{"compound": "YIrZn", "space_group": "#157", "system": "point defect Cd_{Zn}, 1 in 9", "method": "HSE06 hybrid DFT", "density of states within about 0.4 eV of the Fermi level [states/eV per atom]": 0.379}
{"compound": "TaCoAl2", "space_group": "#123", "system": "point defect V_{Co}^{0}, 32-atom cell", "method": "rev-vdW-DF2", "density of states within about 0.4 eV of the Fermi level [states/eV per atom]": 0.432}